Computed values

formula	space group	method	remark	result	experiment
cubic boron arsenide	F-43m, #216	r2SCAN+D3	-	maximum Gamma-point phonon wavenumber with the LO-TO correction 709 cm⁻¹; LO(Γ) frequency 709 cm⁻¹	zone-centre LO phonon 714 cm⁻¹ (zinc blende, Raman scattering)
chalcopyrite silver gallium selenide	-	DFT-r2SCAN	-	formation enthalpy -0.54 eV per atom	formation enthalpy -239.4 kJ/mol (298 K, EMF)
tetragonal Y$_{2}$Fe$_{14}$B	P4$_{2}$/mnm, #136	PBE+D3	-	longitudinal velocity of sound 5.54 km/s; shear wave velocity 3.15 km/s; Debye characteristic temperature 445 K	Debye temperature 429 K (298 K)
GdVO4	I41/amd	HSE06+D3	in its own antiferromagnetic order	net spin moment 0.00 μB/atom	-